compound & system & functional & remark & result \\
\hline
amorphous phase of In-Ga-Zn-O with 10:1:1 cation stoichiometry & O atom (neighbours In at 2.10 Å (which has 6 O), In at 2.17 Å (7 O), In at 2.26 Å (6 O), In at 2.58 Å (6 O)), quenched, defect-free, sample ID 2, 1 eV broadening applied, energy calibrant: measured ZnO peak & LAK with a full core hole on r2SCAN geometries & such values missed their lab check; a learned potential made the glass & O K-edge absorption onset at a cross section of 0.25 Mb 531.32 eV; centroid energy of the O K-edge absorption spectrum between 528 and 548 eV 537.91 eV; O K-edge XANES peak energy (peak 1 of 2) 533.1 eV; absorption peak position E_peak at the O K edge (peak 2 of 2) 537.0 eV \\
amorphous In-Ga-O with In:Ga = 3:1 & O atom (neighbours Ga at 1.84 Å (which has 4 O), In at 2.10 Å (6 O), In at 2.17 Å (6 O); 2.51 Å from the defect) at an O vacancy (charge 0; the missing O was bonded to 1 In and 2 Ga; nearest metals Ga at 1.5 Å, In at 1.9 Å, Ga at 2.4 Å, Ga at 2.7 Å and Ga at 3.5 Å), spectrum broadened by 1 eV, photon energies calibrated using the experimental ZnO peak & LAK with a full core hole on r2SCAN geometries & such values missed their lab check; a learned potential made the glass & O K-edge absorption onset at a cross section of 0.25 Mb 531.15 eV; centroid energy of the O K-edge absorption spectrum between 528 and 548 eV 538.97 eV; O K-edge XANES peak energy (peak 1 of 5) 532.3 eV; absorption peak position E_peak at the O K edge (peak 2 of 5) 536.3 eV; O K-edge XANES peak position (peak 3 of 5) 538.5 eV; energy of the 4th of 5 peaks in the oxygen K-edge X-ray absorption spectrum 542.4 eV \\
amorphous InGaZnO4 & O atom (neighbours Ga at 1.90 Å (which has 4 O), In at 2.13 Å (5 O), In at 2.14 Å (5 O); 2.67 Å from the defect) at an O vacancy (charge 0; the missing O was bonded to 1 In, 1 Ga and 1 Zn; nearest metals In at 1.8 Å, Zn at 1.9 Å, Ga at 2.3 Å, In at 2.9 Å and In at 3.5 Å), 1 eV broadening, energy scale calibrated to ZnO's measured peak & r2SCAN with a full core hole & such values missed their lab check; a learned potential made the glass & O K-edge absorption onset at a cross section of 0.25 Mb 531.50 eV; centroid energy of the O K-edge absorption spectrum between 528 and 548 eV 538.55 eV; O K-edge XANES peak energy (peak 1 of 3) 532.8 eV; absorption peak position E_peak at the O K edge (peak 2 of 3) 536.5 eV; O K-edge XANES peak position (peak 3 of 3) 542.7 eV \\
am-Ga2O3 & O atom (neighbours Ga at 1.87 Å (which has 3 O), Ga at 1.87 Å (4 O), Ga at 1.94 Å (5 O); 2.42 Å from the defect) at an O vacancy (charge 0; the missing O was bonded to 3 Ga; nearest metals Ga at 1.3 Å, Ga at 1.7 Å, Ga at 3.0 Å, Ga at 3.2 Å and Ga at 3.3 Å), spectrum broadened by 1 eV, photon energies calibrated using the experimental ZnO peak & r2SCAN with half a core hole & such values missed their lab check; a learned potential made the glass; includes a lasting rearrangement of the glass & O K-edge absorption onset at a cross section of 0.25 Mb 532.71 eV; centroid energy of the O K-edge absorption spectrum between 528 and 548 eV 539.24 eV; O K-edge XANES peak energy (peak 1 of 4) 535.2 eV; absorption peak position E_peak at the O K edge (peak 2 of 4) 536.9 eV; O K-edge XANES peak position (peak 3 of 4) 539.3 eV; energy of the 4th of 4 peaks in the oxygen K-edge X-ray absorption spectrum 543.6 eV \\
amorphous phase of In-Ga-Zn-O with 2:1:1 cation stoichiometry & O atom (neighbours Zn at 1.96 Å (which has 4 O), In at 2.10 Å (6 O), In at 2.12 Å (5 O), In at 2.30 Å (6 O)), quenched, defect-free, sample ID 4, 1 eV broadening applied, energy calibrant: measured ZnO peak & r2SCAN with half a core hole & such values missed their lab check; a learned potential made the glass & O K-edge absorption onset at a cross section of 0.25 Mb 531.71 eV; centroid energy of the O K-edge absorption spectrum between 528 and 548 eV 538.81 eV; O K-edge XANES peak energy (peak 1 of 4) 533.4 eV; absorption peak position E_peak at the O K edge (peak 2 of 4) 537.5 eV; O K-edge XANES peak position (peak 3 of 4) 539.4 eV; energy of the 4th of 4 peaks in the oxygen K-edge X-ray absorption spectrum 547.2 eV \\
am-In2O3 & O atom (neighbours In at 2.18 Å (which has 7 O), In at 2.18 Å (6 O), In at 2.26 Å (5 O), In at 2.28 Å (6 O)), quenched, defect-free, sample ID 2, 1 eV broadening applied, energy calibrant: measured ZnO peak & LAK with a full core hole on r2SCAN geometries & such values missed their lab check; a learned potential made the glass & O K-edge absorption onset at a cross section of 0.25 Mb 531.49 eV; centroid energy of the O K-edge absorption spectrum between 528 and 548 eV 538.17 eV; O K-edge XANES peak energy (peak 1 of 2) 533.1 eV; absorption peak position E_peak at the O K edge (peak 2 of 2) 536.8 eV \\
amorphous phase of In-Ga-Zn-O with 1:2:1 cation stoichiometry & O atom (neighbours Ga at 1.85 Å (which has 5 O), Zn at 1.91 Å (4 O), In at 2.13 Å (7 O)), quenched, defect-free, sample ID 2, 1 eV broadening applied, energy calibrant: measured ZnO peak & LAK with a full core hole on r2SCAN geometries & such values missed their lab check; a learned potential made the glass & O K-edge absorption onset at a cross section of 0.25 Mb 531.81 eV; centroid energy of the O K-edge absorption spectrum between 528 and 548 eV 539.04 eV; O K-edge XANES peak energy (peak 1 of 3) 533.7 eV; absorption peak position E_peak at the O K edge (peak 2 of 3) 538.6 eV; O K-edge XANES peak position (peak 3 of 3) 547.0 eV \\
amorphous phase of In-Ga-Zn-O with 2:1:2 cation stoichiometry & O atom (neighbours Zn at 1.95 Å (which has 4 O), In at 2.09 Å (6 O), In at 2.20 Å (6 O)), quenched, defect-free, sample ID 3, 1 eV broadening applied, energy calibrant: measured ZnO peak & LAK with a full core hole on r2SCAN geometries & such values missed their lab check; a learned potential made the glass & O K-edge absorption onset at a cross section of 0.25 Mb 531.19 eV; centroid energy of the O K-edge absorption spectrum between 528 and 548 eV 538.23 eV; O K-edge XANES peak energy (peak 1 of 4) 533.1 eV; absorption peak position E_peak at the O K edge (peak 2 of 4) 535.8 eV; O K-edge XANES peak position (peak 3 of 4) 538.3 eV; energy of the 4th of 4 peaks in the oxygen K-edge X-ray absorption spectrum 540.7 eV \\
amorphous phase of In-Ga-Zn-O with 5:1:6 cation stoichiometry & O atom (neighbours Ga at 1.91 Å (which has 5 O), Zn at 1.94 Å (4 O), In at 2.08 Å (5 O)), quenched, defect-free, sample ID 2, 1 eV broadening applied, energy calibrant: measured ZnO peak & LAK with a full core hole on r2SCAN geometries & such values missed their lab check; a learned potential made the glass & O K-edge absorption onset at a cross section of 0.25 Mb 531.11 eV; centroid energy of the O K-edge absorption spectrum between 528 and 548 eV 538.52 eV; O K-edge XANES peak energy (peak 1 of 3) 534.3 eV; absorption peak position E_peak at the O K edge (peak 2 of 3) 538.9 eV; O K-edge XANES peak position (peak 3 of 3) 546.4 eV \\
amorphous In-Zn-O with In:Zn = 1:1 & O atom (neighbours Zn at 1.89 Å (which has 4 O), Zn at 1.98 Å (4 O), In at 2.04 Å (6 O), In at 2.15 Å (6 O)), quenched, defect-free, sample ID 4, 1 eV broadening applied, energy calibrant: measured ZnO peak & LAK with a full core hole on r2SCAN geometries & such values missed their lab check; a learned potential made the glass & O K-edge absorption onset at a cross section of 0.25 Mb 532.29 eV; centroid energy of the O K-edge absorption spectrum between 528 and 548 eV 538.61 eV; O K-edge XANES peak energy (peak 1 of 2) 534.4 eV; absorption peak position E_peak at the O K edge (peak 2 of 2) 537.1 eV \\
amorphous phase of In-Ga-Zn-O with 4:1:1 cation stoichiometry & O atom (of a hydroxyl; neighbours In at 2.07 Å (which has 5 O), In at 2.16 Å (6 O); H at 0.999 Å; 1.0 Å from the defect) at interstitial H (charge +1; as a hydroxyl; nearest metals In at 2.7 Å, In at 2.8 Å, In at 2.9 Å, In at 3.0 Å and In at 3.1 Å), spectrum broadened by 1 eV, photon energies calibrated using the experimental ZnO peak & LAK with a full core hole on r2SCAN geometries & such values missed their lab check; a learned potential made the glass; includes a lasting rearrangement of the glass & O K-edge absorption onset at a cross section of 0.25 Mb 533.30 eV; centroid energy of the O K-edge absorption spectrum between 528 and 548 eV 539.34 eV; O K-edge XANES peak energy (peak 1 of 2) 534.9 eV; absorption peak position E_peak at the O K edge (peak 2 of 2) 539.8 eV \\
amorphous In-Ga-O with In:Ga = 1:1 & O atom (neighbours Ga at 1.84 Å (which has 4 O), In at 2.08 Å (5 O), In at 2.10 Å (5 O)), quenched, defect-free, sample ID 3, 1 eV broadening applied, energy calibrant: measured ZnO peak & r2SCAN with a full core hole & such values missed their lab check; a learned potential made the glass & O K-edge absorption onset at a cross section of 0.25 Mb 531.87 eV; centroid energy of the O K-edge absorption spectrum between 528 and 548 eV 538.73 eV; O K-edge XANES peak energy (peak 1 of 3) 533.1 eV; absorption peak position E_peak at the O K edge (peak 2 of 3) 538.8 eV; O K-edge XANES peak position (peak 3 of 3) 546.6 eV \\
amorphous phase of In-Ga-Zn-O with 2:2:1 cation stoichiometry & random O atom, pristine structure & LAK with a full core hole on r2SCAN geometries & such values missed their lab check; a learned potential made the glass & photon energy at which the O K-edge cross-section first reaches 0.25 Mb, averaged over the 4 sites bonded to 1 In and 2 Ga (1 eV broadening, calibrated to the measured ZnO peak) 532.30 eV; onset energy E_onset of the O K absorption edge at 0.25 Mb (average of the 6 sites with a first coordination shell of 1 In, 1 Ga and 1 Zn, 1 eV broadening, calibrated against the measured ZnO peak) 531.66 eV; centroid of the O K-edge X-ray absorption spectrum between 528 and 548 eV, broadened by 1 eV, aligned to the experimental peak of ZnO and averaged over 32 sites 538.40 eV; minimum over 32 sites of the intensity-weighted mean energy of the O K-edge absorption in the 528–548 eV range, with 1 eV broadening and calibration to the measured ZnO peak 537.94 eV; O K-edge XANES centroid energy (max. of 32 sites, range 528–548 eV, broadening 1 eV, calibrated to the expt. ZnO peak) 538.81 eV; 1-sigma spread of the intensity-weighted mean energy of the O K-edge absorption over 32 sites 0.23 eV \\
amorphous phase of In-Ga-Zn-O with 5:1:3 cation stoichiometry & O atom (neighbours Zn at 2.11 Å (which has 4 O), In at 2.12 Å (5 O), Zn at 2.20 Å (5 O), In at 2.32 Å (5 O); 2.54 Å from the defect) at an O vacancy (charge +2; the missing O was bonded to 3 In; nearest metals In at 2.3 Å, In at 2.6 Å, In at 2.6 Å, Zn at 2.9 Å and In at 2.9 Å), spectrum broadened by 1 eV, photon energies calibrated using the experimental ZnO peak & LAK with a full core hole on r2SCAN geometries & such values missed their lab check; a learned potential made the glass & O K-edge absorption onset at a cross section of 0.25 Mb 530.96 eV; centroid energy of the O K-edge absorption spectrum between 528 and 548 eV 538.00 eV; O K-edge XANES peak energy (peak 1 of 4) 533.3 eV; absorption peak position E_peak at the O K edge (peak 2 of 4) 537.2 eV; O K-edge XANES peak position (peak 3 of 4) 539.6 eV; energy of the 4th of 4 peaks in the oxygen K-edge X-ray absorption spectrum 544.4 eV \\
amorphous In-Zn-O with In:Zn = 1:3 & O atom (neighbours Zn at 1.94 Å (which has 4 O), Zn at 2.01 Å (4 O), Zn at 2.03 Å (4 O), In at 2.06 Å (5 O)), quenched configuration 3, free of defects, after an energy-lowering rearrangement, broadening width 1 eV, measured ZnO peak used as the energy calibration standard & LAK with a full core hole on r2SCAN geometries & such values missed their lab check; a learned potential made the glass & O K-edge absorption onset at a cross section of 0.25 Mb 531.68 eV; centroid energy of the O K-edge absorption spectrum between 528 and 548 eV 538.85 eV; O K-edge XANES peak energy (peak 1 of 4) 533.7 eV; absorption peak position E_peak at the O K edge (peak 2 of 4) 538.8 eV; O K-edge XANES peak position (peak 3 of 4) 543.1 eV; energy of the 4th of 4 peaks in the oxygen K-edge X-ray absorption spectrum 547.2 eV \\
amorphous phase of In-Ga-Zn-O with 1:1:4 cation stoichiometry & O atom (neighbours Zn at 1.96 Å (which has 4 O), In at 2.06 Å (5 O), Zn at 2.07 Å (5 O), Zn at 2.24 Å (5 O)), quenched, defect-free, sample ID 3, 1 eV broadening applied, energy calibrant: measured ZnO peak & r2SCAN with a full core hole & such values missed their lab check; a learned potential made the glass & O K-edge absorption onset at a cross section of 0.25 Mb 531.33 eV; centroid energy of the O K-edge absorption spectrum between 528 and 548 eV 538.26 eV; O K-edge XANES peak energy (peak 1 of 2) 534.0 eV; absorption peak position E_peak at the O K edge (peak 2 of 2) 539.4 eV \\
amorphous phase of In-Ga-Zn-O with 3:1:1 cation stoichiometry & O atom (neighbours Ga at 1.91 Å (which has 5 O), Ga at 2.08 Å (5 O), In at 2.18 Å (6 O), In at 2.19 Å (6 O)), quenched, defect-free, sample ID 1, 1 eV broadening applied, energy calibrant: measured ZnO peak & r2SCAN with half a core hole & such values missed their lab check; a learned potential made the glass & O K-edge absorption onset at a cross section of 0.25 Mb 532.56 eV; centroid energy of the O K-edge absorption spectrum between 528 and 548 eV 538.83 eV; O K-edge XANES peak energy (peak 1 of 2) 534.7 eV; absorption peak position E_peak at the O K edge (peak 2 of 2) 539.8 eV \\